Calculated properties

| formula | symmetry | case | theory | theoretical E_g [eV] |
|---|---|---|---|---|
| ScTi2Zn6 | P6/mmm | - | r2SCAN | 0.00 |
| GeC2N2S2 | P-1 | on the lattice of SnC2N2S2 | r2SCAN | 2.34 |
| CsKWO2F4 | Cm | +3% biaxial strain in the (001) plane, other dimensions held | HSE06 | 4.81 |
| Nb4Mn | I4/m | - | HISS | 0.00 |
| thortveitite-type Sc2Ge2O7 | - | -0.75% biaxial strain in the (100) plane | TPSS | 4.78 |
| InAl3P2Sb2 | Cm | +2% biaxial strain in the (001) plane, other dimensions held | HSE06 | 1.57 |
| CdPbSeTe | P3m1 | at 4.5 GPa | HSE06+D3(BJ) | 0.37 |
| CoPtSi4 | P4/mmm | at 3 GPa | r2SCAN | 0.00 |